Crystal	Symmetry	Case	Functional	Remark	Result
CHNH* → CH* + NH* on the Sc/Si-terminated ScSi(010) surface (lattice parameters c < a < b)	-	-	harmonic transition-state theory on optB88-vdW//rev-vdW-DF2	the same calculation in rev-vdW-DF2 missed its lab check on barriers	log10 of the forward rate constant in s⁻¹ (200 °C) 2.0; log10 of the forward rate constant in s⁻¹ (300 °C) 4.0; log10 of the forward rate constant in s⁻¹ (400 °C) 5.4; log10 of the backward rate constant in s⁻¹ (300 °C, per site at unit coverages) 1.9
1,3-CHD on Rh(111) with 3.0 preadsorbed PF3 per nm²	-	1.01 nm² cell, chd: 1,3-cyclohexadiene	RPBE//rev-vdW-DF2	the same calculation in rev-vdW-DF2 missed its lab check on clean surfaces	adsorption energy (negative if bound) -0.08 eV; change in adsorption energy from the clean surface (positive if weaker) 0.62 eV
fluorinated m-HfO2(-111) with 18.3 F/nm²	-	ligand transfer F* + Ga(CH3)3 → CH3* + GaF(CH3)2, which hands CH3 to a top Hf atom (originally bonded to 5 F and 3 O), surface unit cell of 1.31 nm²	RPBE//r2SCAN+rVV10	not checked against measurements; the starting site has a lower form; the surface is metastable, as it has a lower form	energy of the most strongly bound state found (relative to the separated reactants) -0.84 eV; reaction energy (from the most strongly bound state found to the separated products) 1.93 eV
α-cristobalite SiO2(101) surface with 4.9 single silanol groups per nm²	-	band of the C-C stretch of CH bonded to two C and Ru (the lower in wavenumber of 2 such; one mode per cell) at the reacting site after the step O-H* + RuCpEt(CO)2 → O-Ru(C5H5)(CO)2* + C2H6, 1.6 nm² supercell	r2SCAN+rVV10	the product may have lower forms	mean length of the stretching bonds 1.426 Å; Cartesian force constant between the bond's two atoms (along the bond) 28.0 eV/Å²
β-Si3N4(0001) (NH2: 6.0 nm⁻², NH: 6.0 nm⁻²)	-	band of the Si-N stretch of NH2 bonded to Si (mixed with the motion of the slab's own bonds; 4 modes per cell) at the reacting site after the step Mo(CO)6 → Mo(CO)5* + CO, 1.5 nm² supercell	r2SCAN+rVV10	not checked against measurements; the product may have lower forms	infrared intensity (per cell, field normal to the surface) 70 km/mol
F interstitial in 2:1:3 (In:Ga:Zn) amorphous In-Ga-Zn oxide	-	site-averaged	HISS + transition-state theory with r2SCAN prefactors	a learned potential made the glass; not checked against measurements; a lower hop is often missed; one hop doesn't show how mobile it is	log10 of the lowest-barrier hop's rate per second (charge -1, F moves to another place, at 100 °C) -0.5; log10 of the lowest-barrier hop's rate per second (charge -1, F moves to another place, at 250 °C) 3.4; log10 of the lowest-barrier hop's rate per second (charge -1, F moves to another place, at 400 °C) 5.5
Al	Fm-3m, no. 225	foreign Si atom on the (111) crystal face, unreconstructed stepped (332) surface, 13.1 Å wide terraces, close-packed B steps with triangular microfacets, one step-edge Al replaced by Si every 8.5 Å along the edge	PBEsol	-	height above the unrelaxed step edge -0.19 Å; offset from the unrelaxed step edge towards the lower terrace -0.28 Å; shortest Si-Al distance 2.60 Å
InF3(01-12)	-	reaction In* + 3 F* + 2 THF(g) → In vacancy + InF3(THF)2(g) at a top In atom (originally bonded to 6 F), 1.17 nm² cell	ωB97M-V//r2SCAN+rVV10	not checked against measurements	overall reaction energy per atom removed 2.51 eV
cyclo[CH(SiCl)CHCHCHCH]* → Cp(ads) + SiCl* on the Si-terminated (110) surface of Mo5Si3	-	-	optB88-vdW//rev-vdW-DF2	the same calculation in rev-vdW-DF2 missed its lab check	activation barrier from the adsorbed reactant 0.78 eV
Ag(111) (clean surface)	-	ordered monolayer of the carboxylic acid C12H24O2 (R-COOH → RCOO* + ½ H2, R = undecyl), grafting density 5.56 molecules/nm², 2 per simulation cell	r2SCAN+rVV10 on rev-vdW-DF2 geometries	this kind of calculation missed its lab check; such changes were mostly too negative	change in work function on coating -0.16 eV
Ta	Im-3m, no. 229	Ga_Ta at the 71° mixed 1/2⟨111⟩ dislocation, b = 1/2⟨111⟩, line direction ⟨111⟩, slip plane (110), defect spacing of 8.5 Å along the line	r2SCAN on PBEsol geometries	this method missed its lab check	binding energy to the dislocation (positive if they attract) 0.75 eV
monoclinic ZrO2	-	hafnium-fluorine pair (HfZr–FO), charge 0, spin 1/2, on the O site with 3 Zr at a mean 2.09 Å, about C1 symmetry, nucleus: Zr with 6 O at 2.12 to 2.26 Å and 1 F at 2.23 Å, with the most spin	PBEsol on HSE06 geometries	not checked against measurements	quadrupole coupling eQVzz/h of ⁹¹Zr -36.0 MHz
Ga-Zn-O in the amorphous phase (Ga:Zn at. ratio 1:5)	-	O atom (neighbours Zn at 2.00 Å (which has 4 O), Zn at 2.01 Å (4 O), Zn at 2.05 Å (4 O), Zn at 2.06 Å (4 O); 2.86 Å from the defect) at an O vacancy (charge +2; the missing O was bonded to 1 Ga and 3 Zn; nearest metals Zn at 2.2 Å, Zn at 2.4 Å, Zn at 2.8 Å, Ga at 2.9 Å and Ga at 3.1 Å)	LAK ΔSCF on r2SCAN geometries	not checked against measurements; a learned potential made the glass; includes a lasting rearrangement of the glass; without the cell's charged background, about 0.2 eV higher per unit of positive charge	core-level O 1s binding-energy shift (relative to its element's mean in the defect-free film) -0.03 eV
CHOH* → HCO* + H* on the Si/Ti-terminated C54-TiSi2(131) surface (lattice parameters a < b < c)	-	-	rev-vdW-DF2	not checked against measurements	reaction energy (each species adsorbed separately) -0.80 eV
w-AlN	-	phosphorus dopant on a nitrogen site (PN), net spin moment: 1 μB for charge +3, 0 μB for charge +2	DD-r2SCAN	the same atoms are lower as another defect; such barriers missed their lab check, and real ones can be far lower	classical capture barrier from the configuration-coordinate curves (hole capture at charge +2) 0.00 eV; Marcus capture barrier (hole capture at charge +2) 0.01 eV
bare Ni(111)	-	ordered monolayer of the thiol C12H26S (R-SH → RS* + ½ H2, R = dodecyl), 4.81 molecules per nm², 1 per cell	BEEF-vdW on rev-vdW-DF2 geometries	not checked against measurements; uncertain by about 0.2 μB	change in the ferromagnetic slab's spin moment on coating -0.3 μB per molecule
In-Ga-O in the amorphous phase (In:Ga at. ratio 3:1)	-	O atom (bonded to 3 In and 1 Ga; 3.55 Å from the defect) at an O vacancy (charge 0; the missing O was bonded to 3 In and 1 Ga; nearest metals Ga at 1.6 Å, In at 2.0 Å, In at 2.3 Å, In at 2.7 Å and Ga at 3.4 Å)	LAK on r2SCAN geometries	such values missed their lab check; a learned potential made the glass; it may ionize in a larger cell	quadrupole coupling C_Q of ¹⁷O -3.03 MHz
a shorted capacitor of tetragonal (P4mm) PbZr0.5Ti0.5O3 (001) between Ni-ended NiAl(001) electrodes	-	17 cation planes thick, ending in (Zr,Ti)O2, ordered alloy, CsCl-type NiAl strained to fit the film, abrupt single-domain model, planes counted from the interface that the polarization points away from	r2SCAN+rVV10	not checked against measurements	mean cation Bader charge in cation plane 7 2.46 e; mean cation Bader charge in cation plane 8 1.40 e; mean cation Bader charge in cation plane 9 2.46 e; mean cation Bader charge in cation plane 10 1.40 e; mean cation Bader charge in cation plane 11 2.46 e; mean cation Bader charge in cation plane 12 1.40 e
zinc-blende ZnS(110) with 1 ML of H2S (one per surface Zn), one-third dissociated into SH and H	-	band of the less bonded S-H stretch of hydrogen-bonded SH2 bonded to Zn (the lower in wavenumber of 2 such; one mode per cell) at the reacting site after the step S-H* + SiMe3(NMe2) → S-SiMe3* + HNMe2, 1.2 nm² supercell	rev-vdW-DF2	not checked against measurements; the product may have lower forms	infrared intensity (per cell, field normal to the surface) 23 km/mol
Ga-Zn-O in the amorphous phase (Ga:Zn at. ratio 1:1)	-	O atom (bonded to 2 Ga and 1 Zn; 2.97 Å from the defect) at interstitial H (charge -1; as a hydroxyl; nearest metals Ga at 2.3 Å, Zn at 2.4 Å, Zn at 2.6 Å, Zn at 2.7 Å and Zn at 2.9 Å)	r2SCAN	such values missed their lab check; a learned potential made the glass; metals trap two of the electrons	quadrupole coupling C_Q of ¹⁷O 4.79 MHz; field-gradient asymmetry η 0.74
a shorted capacitor of wurtzite Al0.67Sc0.33N (0001) between Ti-ended TiN(111) electrodes	-	8 cation planes thick, ordered alloy with zigzag chains of the rarer cation, rock-salt TiN strained to fit the film, abrupt single-domain model, with Pt in place of the metal of the electrode's first plane at its top interface, polarized toward the top interface	RPBE on r2SCAN+rVV10 geometries	the same calculation in HSE06 missed its lab check; the electrode is strained by up to 5.6%; an electrode reconstructed	electron barrier (interface that the polarization points away from) 0.59 eV; electron barrier (interface that the polarization points toward) 2.09 eV; hole barrier (interface that the polarization points away from) 2.44 eV; hole barrier (interface that the polarization points toward) 0.94 eV
F elimination from adsorbed SiCl2F2 to adsorbed SiCl2F on Si-terminated ZrSi2(021) (lattice axes c < a < b)	-	-	rev-vdW-DF2	this method missed its lab check; DFT didn't follow the whole path	activation barrier from the adsorbed reactant 0.51 eV; energy of the transition state relative to the gas-phase reactant 0.21 eV
F-43m phase of ZnSe with In-for-Zn substitution at 6.25% of the Zn positions (doping level 1.4×10²¹ cm⁻³)	-	periodic neutral impurities, r2SCAN lattice of the undoped host, spin-orbit coupling neglected	TASK on r2SCAN geometries	not checked against measurements; its carriers are neither clearly free nor bound	calculated mean energy of the majority-spin impurity band in the gap (above the valence band edge) 2.46 eV; calculated bottom of the majority-spin impurity band in the gap (above the valence band edge) 2.11 eV; calculated top of the majority-spin impurity band in the gap (above the valence band edge) 2.52 eV; filling of the majority-spin impurity band in the gap 100 %; share on In of the majority-spin impurity band in the gap 33 %; share on In's neighbors of the majority-spin impurity band in the gap 52 %
bare Mo(100)	-	recoil ejection of Mo from the surface, kick along the outward normal to the Mo atom, which has 9 Mo-Mo bonds to the surface and is outermost, 0.79 nm² cell at 0 K	PBEsol on r2SCAN geometries	the same calculation in r2SCAN missed its lab check on differences between elements' cohesive energies	frozen-atom removal energy (to take neutral Mo far away with every atom frozen) 7.97 eV